With ωB97X-D3(BJ), we obtain for gaseous GaH(PH3)⁺ (doublet, cation of: hydrido(phosphine)gallium) a Hirshfeld charge on Ga of 0.55 e, a Hirshfeld charge of the lone H atom attached to the central Ga atom of -0.04 e, a phosphine Hirshfeld charge of 0.49 e, a Hirshfeld spin on Ga of 0.71, a Hirshfeld ρs of the terminal H at the central Ga of 0.15 and a Hirshfeld ρ_spin(PH₃) of 0.14.